First-principles data

| compound | space group | method | ΔHf [eV per atom] |
|---|---|---|---|
| ordered Cs1.5K0.5AuAs | Pm, monoclinic | r2SCAN meta-GGA | -0.61 |
| Pd3NiIr4Si4 | I-42m, tetragonal | PET-OMat-S (machine-learned potential) | -0.38 |
| ordered BaGe1.5Sn0.5 | Pmm2, orthorhombic | DFT (PBEsol) | -0.53 |
| ordered Zr0.25Ti0.75C | Pm-3m, cubic | r2SCAN meta-GGA | -0.97 |